Simulation summary

low-density amorphous InGaZnO₄ (5.24 g/cm³), O atom (neighbours Ga at 1.78 Å (which has 2 O), Zn at 1.94 Å (4 O), Zn at 1.96 Å (4 O); 2.9 Å from the defect) at an O vacancy holding one H (charge 0; as H on metal; the missing O was bonded to 2 Ga and 1 Zn; nearest metals Ga at 1.7 Å, Ga at 1.8 Å, Zn at 3.1 Å, Zn at 3.4 Å and In at 3.8 Å) by DFT (r2SCAN) (remark: not checked against measurements; a learned potential made the glass; this form is never the stable one in HSE06) → A_iso(¹⁷O) -27.3 MHz, smallest-magnitude ¹⁷O A-tensor principal component -12.9 MHz, intermediate-magnitude principal value of the ¹⁷O hyperfine tensor -13.3 MHz, ¹⁷O hyperfine principal value (largest in magnitude) -55.7 MHz
the gas-phase reaction RuCp(allyl)(CO) → RuCp(CO) + allyl by a collision-limit estimate on ωB97M-V//PBE0-D3(BJ) (remark: not checked against measurements; unsure, as CCSD(T) disagrees) → upper limit of log10 k∞ (k∞ in s⁻¹) at 200 °C -18.2, upper limit of log10 k∞ (k∞ in s⁻¹) at 300 °C -11.4, upper limit of log10 k∞ (k∞ in s⁻¹) at 400 °C -6.7
a free-standing (011) film of 8 cation layers cut from polar orthorhombic (Pca21) HfO2, polar axis c, at +3% biaxial strain, with 1 × (OH⁻ added on the positive face and H⁺ added on the negative face) per 39 Å² cell by r²SCAN+rVV10 (remark: not checked against measurements) → effective coordination number in cation layer 7, counted from the positively polarized surface 6.6, effective coordination number in cation layer 8, counted from the positively polarized surface 5.2
antipolar orthorhombic (Pbca) Hf0.5Zr0.5O2 with Gd on 6.25% of the cation sites and F on 3.12% of the anion sites, stress-free, one quasi-random Hf15Zr15Gd2O62F2 cell by DFT (r2SCAN) (remark: not checked against measurements) → energy relative to the polar o-phase (Pca2_1) -10.0 meV per formula unit
gas-phase dissociative electron attachment e⁻ + HfCl2(NEtMe) → HfCl(NEtMe)⁻ + Cl by B2GP-PLYP-D3(BJ)//ωB97X-D3(BJ) (remark: not checked against measurements) → thermochemical threshold at 0 K 4.67 eV
β-Si3N4 [P63/m], Au on Si's site, charge +1, spin 1, about C1 symmetry, nucleus: N with 2 Si at 1.76 to 1.77 Å and 1 Au at 1.94 Å, with the most spin by r²SCAN on HSE06 geometries (remark: in a test radical the isotropic part was over 25% off the all-electron value) → ¹⁴N Fermi contact hyperfine constant 22.5 MHz, nitrogen-14 anisotropic hyperfine parameter (A∥ − a)/2 11.6 MHz
outward diffusion of H at the Si-terminated C54-TiSi2(111) surface, axes a < b < c, 1.5 H atoms/nm², from its most stable site up to 2.15 Å deep to that on the surface, no tunneling by BEEF-vdW + harmonic transition-state theory on rescaled rev-vdW-DF2 geometries and vibrations (remark: not checked against measurements; the clean surface is partly reconstructed; almost no barrier, so only a formal rate) → log₁₀ rate constant (s⁻¹) at 200 °C 13.0, log₁₀ rate constant (s⁻¹) at 300 °C 13.0, log₁₀ rate constant (s⁻¹) at 400 °C 13.1
an isolated pair of neutral H and Li atoms, lowest electronic state found, spin-unrestricted by scalar-relativistic r²SCAN → N_α − N_β at R = 0.8 Å 0.00, N_α − N_β at R = 0.9 Å 0.00, N_α − N_β at R = 1 Å 0.00, N_α − N_β at R = 1.1 Å 0.00, N_α − N_β at R = 1.2 Å 0.00
CHCCHO(ads) → HCO(ads) + CHC(ads) on Co(0001) by r²SCAN+rVV10//rev-vdW-DF2 (remark: the same calculation in rev-vdW-DF2 missed its lab check) → activation energy from the adsorbed reactant 1.07 eV, transition-state energy relative to the gas-phase reactant -2.67 eV
HfOsSi [#189], r2SCAN-optimized geometry by r²SCAN + Boltzmann transport with a constant mean free path (remark: not checked against measurements) → three-axis average of the transverse orbital MR at a field-mean free path product of 100 T nm 1.6 %, three-axis average of the transverse orbital MR at a field-mean free path product of 1000 T nm 54 %, longitudinal orbital magnetoresistance Δρ/ρ at Bℓ = 100 T nm, averaged over three axes 0.72 %, longitudinal orbital magnetoresistance Δρ/ρ at Bℓ = 1000 T nm, averaged over three axes 13 %
gas-phase dissociative electron attachment e⁻ + YCl3(OMe2) → YCl2(OMe2)⁻ (as loosely held pieces) + Cl by ωB97M-V//ωB97X-D3(BJ) (remark: not checked against measurements) → thermochemical threshold at 0 K 5.06 eV
Ti(OMe)4 adsorbed on bare NiAl(110), undissociated, 1.08 molecules/nm² by vdW-DF2 → closest bonding distance of adsorbate Ti to surface Ni 2.36 Å
the reaction BF3* → BF2* + F* on Rh(211) by harmonic transition-state theory on optB88-vdW//rev-vdW-DF2 (remark: the same calculation in rev-vdW-DF2 missed its lab check on barriers) → log10 of the forward rate coefficient in s⁻¹ at 200 °C 4.7, log10 of the forward rate coefficient in s⁻¹ at 300 °C 5.9, log10 of the forward rate coefficient in s⁻¹ at 400 °C 6.7, log10 of the reverse rate constant in s⁻¹ at 300 °C, per site at unit coverages 9.2, log10 of the reaction probability per gas-surface collision at 300 °C -6.1
product complex that precedes separation into Si(CH₂)(CH₃)₂(OCH₃) and Si(OH)(OSiH₃)₃ in the vapor-phase Si(CH₃)₃(OCH₃) + Si(O)(OSiH₃)₃ reaction, doublet; second reactant: a molecular model of a non-bridging oxygen, which is an Si-O radical; surface modeled: silica by ωB97X-D3(BJ) → C–H separation for the bond that undergoes scission in the reaction 3.81 Å, C-H Mayer bond order (bond broken by the reaction) 0.00, oxygen–hydrogen distance for the bond that the reaction forms 0.98 Å, Mayer bond order (MBO) of the O–H bond created during the reaction 0.90
HfO₂ in the tetragonal P42/nmc structure with Y replacing 6.25% of the cations and F replacing 3.12% of the anions, zero stress, one Hf₃₀Y₂O₆₂F₂ special quasirandom structure (SQS) by DFT-PBEsol (remark: not checked against measurements; the tetragonal cell is distorted, and is tetragonal only on average) → computed energy band gap (counting any defect levels) 4.43 eV
CH₃C(CH)N adsorbate on Al₃Ta(110), Al-terminated by RPBE//rev-vdW-DF2 (remark: the same calculation in rev-vdW-DF2 missed its lab check) → formation energy taking CH₄(g), NH₃(g) and H₂(g) as reference states 3.76 eV
CH adsorbed on Si-terminated ZrSi2(021) (axes c < a < b) by optB88-vdW//rev-vdW-DF2 (remark: the same calculation in rev-vdW-DF2 missed its lab check) → formation energy relative to CH₄(g) and H₂(g) 0.70 eV
bare Mo(110), reaction ZnEt* → Zn* + Et* (further dissociation; following ZnEt2 → ZnEt* + Et*; the grafted Zn is bonded to three Mo of the surface), 1.12 nm² cell by rev-vdW-DF2//r²SCAN+rVV10 (remark: not checked against measurements) → E_act 0.29 eV, activation energy of the reverse reaction 0.77 eV
OH-terminated amorphous Al₂O₃ (7.2 OH nm⁻²), F atom (in a molecule with no bond to the surface; bonded to H; accepting 2 H bonds from O, donating an H bond to O) of intact adsorbed HF, 0.90 nm⁻² coverage by PBEsol ΔSCF on r²SCAN+rVV10 geometries (remark: not checked against measurements; one small patch, and a learned potential made the glass; the surface is metastable, as it has a lower form; at best metastable, as a reacted form is lower) → chemical shift ΔE_b of the fluorine 1s binding energy relative to fluorine bonded to hydrogen in HF vapour -3.93 eV
gaseous SnMe3(SiH3), name: trimethyl(silyl)tin by r²SCAN-D4//ωB97X-D3(BJ) (remark: not checked against measurements) → VIE 8.93 eV, adiabatic IE 8.14 eV
ordered Hf₀.₅Zr₀.₅O₂ [#7], native O interstitial, polar orthorhombic phase, Hf and Zr in alternate (001) planes, charge -1, spin 1/2, about C1 symmetry, nucleus: Zr with 8 O at 2.07 to 2.51 Å, 2.11 Å from the atom with the most spin by PBEsol on HSE06 geometries (remark: this charge is never the stable one) → C_Q(⁹¹Zr) -42.0 MHz, integrated spin magnetization in the atom's Voronoi volume -0.010 electrons
the first intermediate in the aqueous cleavage of the Si-N bond of Si(OH)2-NH in the ring Si(OH)2NH(SiH2NH)3 (a cluster model of silicon nitride) by water (helped by H3PO4), 3 further explicit waters, etchant at 1 mol/L, associative path; at this point: adduct by B3LYP-D4/C-PCM → Si–N(leaving group) distance 1.964 Å
CN/PtSi(011), Si-terminated (axes b < a < c), periodic surface cell of 1.58 square nanometres by r²SCAN+rVV10//rev-vdW-DF2 (remark: not checked against measurements) → average formation energy ΔE_form per adsorbed species at 0.6 adsorbates/nm², with gaseous CH₄, NH₃ and H₂ as references 2.50 eV, average formation energy ΔE_form per adsorbed species at 2.5 adsorbates/nm², with gaseous CH₄, NH₃ and H₂ as references 2.55 eV, average formation energy ΔE_form per adsorbed species at 5.1 adsorbates/nm², with gaseous CH₄, NH₃ and H₂ as references 2.63 eV, average formation energy ΔE_form per adsorbed species at 10.1 adsorbates/nm², with gaseous CH₄, NH₃ and H₂ as references 3.19 eV
gas-phase dissociative electron attachment e⁻ + ZnHPh → ZnH⁻ + Ph by PBE0-D3(BJ)//ωB97X-D3(BJ) (remark: not checked against measurements) → thermochemical threshold at 0 K 2.60 eV
F interstitial defect in amorphous In₂O₃, site where it relaxes to a fluoride ion in the -1 charge state, d(F–In) = 2.29, 2.31, 2.35 Å, E_F = E_C, μ_F = ½E(F₂) by HISS (remark: a learned potential made the glass; not checked against measurements; one site in one model) → charged-state formation energy (q = -1) -3.55 eV
gas-phase reaction Mn(dmae)2 → Mn(dmae) + dmae, dmae: 2-dimethylaminoethoxo by ωB97M-V//PBE0-D3(BJ) (remark: not checked against measurements; the functionals disagree widely) → DH_298 (bond dissociation enthalpy) 436.7 kJ/mol, free energy change ΔG for the reaction at 298 K, 1 bar 374 kJ/mol, free energy change ΔG for the reaction at 500 K, 1 bar 329 kJ/mol, free energy change ΔG for the reaction at 700 K, 1 bar 284 kJ/mol
Si₀.₇₅Ge₀.₂₅(001)-(2×1) at the Si in-plane lattice parameter (ε = −1.0%), otherwise clean, reaction H* + H* → H2(g) (recombinative desorption) at the two atoms of one dimer (Ge-H and Ge-H), 2.36 nm² simulation cell by HSE06-D3(BJ)//r²SCAN+rVV10 (remark: r2SCAN+rVV10 missed its lab check on barriers; a higher saddle may lie on the way; one random arrangement of the alloy; other bonds change too; the surface rearranged as it relaxed) → E_act 2.01 eV, energy barrier of the reverse surface reaction, from adsorbed products 0.87 eV
a-In–Ga–Zn–O with cation ratio In:Ga:Zn = 2:1:1, O atom (neighbours Ga at 1.92 Å (which has 5 O), In at 2.02 Å (5 O), In at 2.03 Å (6 O); 3.75 Å from the defect) at an O vacancy (charge 0; the missing O was bonded to 2 In, 1 Ga and 1 Zn; nearest metals Zn at 1.4 Å, In at 2.3 Å, In at 2.4 Å, Ga at 2.4 Å and Zn at 3.5 Å) by HSE06 on r²SCAN geometries (remark: such values missed their lab check; a learned potential made the glass; it may ionize in a larger cell) → ¹⁷O quadrupole coupling constant (C_Q) 4.97 MHz, asymmetry parameter η of the electric field gradient tensor 0.53
bare ruthenium(0001), reaction Ru(tmm)(CO)3 → Ru(tmm)(CO)2* + CO* (Ru(tmm)(CO)3 = tricarbonyl(trimethylenemethane)ruthenium) at a full inhibitor layer of ethanol (bound by EtOH → C2H5O* + ½ H2; 5.7 per nm²), 1.57 nm² slab cell, gas phase at 10 Pa by transition-state theory on optB88-vdW//r²SCAN+rVV10 (remark: not checked against measurements; from a constrained structure, not a true saddle; the inhibitors move aside, over an unknown barrier; the top may be a constrained point on the way into the layer; with estimated vibrations) → base-10 logarithm of the per-site net rate in s⁻¹ at 150 °C, assuming no competing reactions -19.8, base-10 logarithm of the per-site net rate in s⁻¹ at 250 °C, assuming no competing reactions -16.2, base-10 logarithm of the per-site net rate in s⁻¹ at 350 °C, assuming no competing reactions -13.7
dissociation of adsorbed CH₃CH(CH₃)NCCH into adsorbed CH₃C(CH₃)NCCH and H on the Co/Si-terminated CoSi(100) surface by optB88-vdW//rev-vdW-DF2 (remark: not checked against measurements) → reaction energy with each species adsorbed separately 0.66 eV
attack by H₂O₂, with retention of its O–O bond, that ruptures the Si–O bond of a Si(OH)₃-OSiH₃ cluster representing SiO₂ in aqueous medium, 3 additional explicit water molecules, 1 M etchant, associative mechanism by LC-ωPBE-D3(BJ)/SMD//B3LYP-D4 (remark: this method missed its lab check) → Gibbs free energy of association of the separated reactants into the reactant complex at 25 °C 22.6 kJ/mol, free energy ΔG of the reaction intermediate referenced to infinitely separated reactants (adduct, 25 °C) 80.9 kJ/mol, free energy of the second transition state (Si–O bond breaking and hydrogen transfer) with respect to the isolated reactants at 25 °C 97.7 kJ/mol, Gibbs energy ΔG of the post-reactive complex relative to the reactants at infinite separation (25 °C) 52.7 kJ/mol
Cl at the coincidence interface of Rh(111) with Ti(0001), substituting for Rh 1.1 Å from the interface plane, one solute atom per 1.00 nm², matched at 16:13 surface cells, rotated by 13.9°, Ti strained by 1.6% and 1.6% by DFT (r2SCAN) (remark: not checked against measurements; an idealized interface, with no sites tried inside the Ti; a lower, rearranged form isn't counted) → impurity segregation energy with respect to the substitutional position in bulk Rh (negative = attractive) -0.84 eV